Computed values

1. V4Ni12Cu3Zn (P21/m, monoclinic), (001) slab: RPBE (remark: on (001), next to Cu) RPBE energy barrier for dissociative chemisorption of H2(g) 0.54 eV, RPBE transition-state energy for H2 dissociation 0.54 eV, final-state energy E_FS for H2 dissociation (adjacent fragments, RPBE) -0.06 eV
2. Rh4Pd2Pt (R-3m, rhombohedral), (0001) slab: RPBE (remark: on (0001), next to Pd) RPBE energy barrier for dissociative chemisorption of H2(g) 0.28 eV, RPBE transition-state energy for H2 dissociation 0.28 eV, final-state energy E_FS for H2 dissociation (adjacent fragments, RPBE) -0.37 eV
3. Pt3Ga2GeSi3 (Imm2, orthorhombic), (101) slab: RPBE (remark: on the Si side of (101), nearest to Si) RPBE energy barrier for dissociative chemisorption of H2(g) 1.00 eV, RPBE transition-state energy for H2 dissociation 1.00 eV
4. Ni15Zn12Al2As2 (R-3m), (0001) surface: RPBE (remark: on (0001), next to Ni) RPBE energy barrier for dissociative chemisorption of H2(g) 1.03 eV, RPBE transition-state energy for H2 dissociation 1.03 eV
5. Ba20OTe19 (P-1), (001) surface: RPBE (remark: on (001), nearest to O) RPBE energy barrier for dissociative chemisorption of H2(g) 0.16 eV, RPBE transition-state energy for H2 dissociation 0.16 eV
6. Ru3Ga (C2/m, monoclinic), (001) slab: RPBE (remark: on (001), nearest to Ru) RPBE energy barrier for dissociative chemisorption of H2(g) 0.66 eV, RPBE transition-state energy for H2 dissociation 0.66 eV
7. Fe13Cu2Si4 (Cmcm, orthorhombic), (010) slab: RPBE (remark: on (010), next to Cu) RPBE energy barrier for dissociative chemisorption of H2(g) 0.90 eV
8. Sr4Ru3O12 (R-3, rhombohedral), (0001) slab: RPBE (remark: on (0001), next to O and Sr) RPBE energy barrier for dissociative chemisorption of H2(g) 0.82 eV, RPBE transition-state energy for H2 dissociation 0.82 eV